Computed values

N₂O adsorbed on OH-terminated amorphous SiO₂ (4.1 OH nm⁻²), molecular adsorption, coverage 0.69 nm⁻² by rev-vdW-DF2//r2SCAN+rVV10 (remark: the same calculation in r2SCAN+rVV10 missed its lab check; one small patch, and a learned potential made the glass; the surface is metastable, as it has a lower form) => adsorption energy (negative if bound) -0.35 eV